First-principles data

| crystal | space group | case | functional | remark | isotropic ⁴⁵Sc hyperfine coupling constant A_iso [MHz] | axial anisotropic part b of the scandium-45 hyperfine tensor (A∥ = a + 2b) [MHz] |
|---|---|---|---|---|---|---|
| o-hafnium oxide | Pca21 | Al-Sc pair (Al_Hf–Sc_Hf), charge -1, spin 1/2, about C1 symmetry, nucleus: Sc with 7 O at 2.04 to 2.57 Å, part of the defect, 2.57 Å from the atom with the most spin | DFT-HSE06 | transition-metal guests' couplings missed their lab check; this charge is never the stable one; the electron may be partly the host's own | -4.76 | 1.26 |